Calculated properties

As measured, Si0.5Ge0.5 (alloy, amorphous) has an optical gap of 1.43 eV (film, hydrogenated a-Si,Ge:H, about 50 at.% Ge, magnetron sputtered, Tauc plot). According to r2SCAN, hexagonal GeSi in No. 187 (uniaxial [11-20] strain of +1.6%, laterally clamped) has a calculated band gap of 0.17 eV.